Calculated properties

1. GdPd2P2 (I4/mmm), on the lattice of GdNi2P2: DFT-PBEsol magnetic moment 1.38 μB per atom